Crystal  Symmetry  Method  Result
Ag5(PO4)F2  Amm2  r2SCAN shifted to the HSE06 gap  long-wavelength refractive index 1.96; high-frequency dielectric constant 3.84; real part of the complex refractive index at 589 nm 2.04; long-wavelength birefringence 0.030; Δn at 589 nm 0.042; threshold energy for direct absorption of 1 per micrometer 2.75 eV
Sc2Co2Ga3  C2/m  DFT (r2SCAN)  single-crystal elastic constant C46 -2.2 GPa
Pt3Zn2Ga  P-3m1  DFT (r2SCAN)  average Bader volume of Pt 18.6 Å³; average Bader volume of Zn 10.0 Å³; average Bader volume of Ga 10.4 Å³
TaWAl6  P4/mmm  DFT (r2SCAN)  Re εr at 633 nm wavelength 22; imaginary relative permittivity (2nk) at 633 nm 26
Sr2InSn  Fm-3m  DFT (r2SCAN)  density of states at the Fermi level with spin-orbit coupling 0.63 per eV per atom
LuSi  Cmcm  DFT (r2SCAN)  reflection dip wavelength λ_dip 660 nm; minimum reflectance of the dip 38 %
SrTa3Se6  P6_3/mcm  r2SCAN+rVV10  average Bader volume of Sr 20.8 Å³; average Bader volume of Ta 14.4 Å³; average Bader volume of Se 29.8 Å³
RbPtH2Cl8  P-1  r2SCAN+rVV10  DOS effective mass md* of the conduction band 3.8 m₀; Nc at room temperature 1.8e+20 cm^-3; energy offset of the next same-spin conduction band 1.86 eV; E_CBM(opposite spin) − E_CBM 1.81 eV; effective hole mass 4.5 m₀; hole DOS mass mdh 6.4 m₀
Ta6MnRu  I4/mmm  DFT (r2SCAN)  ρλ product along the least favorable axis 20.1 ×10⁻¹⁶ Ω m²
NdTa7O19  P-6c2  r2SCAN shifted to the HSE06 gap  n(E ⊥ c) at 589 nm 2.19; refractive index n in the crystallographic c direction at λ = 589 nm 2.26
hexagonal perovskite RbMgH3  P6_3/mmc  DFT (r2SCAN)  K/μ 1.16; vl 5.12 km/s; speed of sound (transverse waves) 3.25 km/s; average acoustic velocity 3.57 km/s; Debye temperature TD 438 K; minimum lattice thermal conductivity 1.1 W/m·K
Rb2MnIr3O12  R-3m  DFT (r2SCAN)  ΔEf -1.16 eV/atom
Mg2AuBi  P4/mmm  DFT (r2SCAN)  ε2^inter(0.5 eV) 38; ε2^inter(0.75 eV) 62; ε2^inter(1 eV) 40; ε2^inter(1.25 eV) 21; ε2^inter(1.5 eV) 17; ε2^inter(2 eV) 9.8
Co3Pt  Pmm2  DFT (r2SCAN)  density of states at the Fermi level with spin-orbit coupling 0.68 per eV per atom; E_coh (SOC) 4.80 eV/atom
AgPdSn2F11  C2/m  DFT (r2SCAN)  Sn–F nearest-neighbor distance 1.92 angstrom; Pd–F nearest-neighbor distance 2.17 angstrom; Ag–F nearest-neighbor distance 2.32 angstrom
BiRuO5  P1  r2SCAN+rVV10  average Bader volume of Bi 18.3 Å³; average Bader volume of Ru 10.7 Å³; average Bader volume of O 15.4 Å³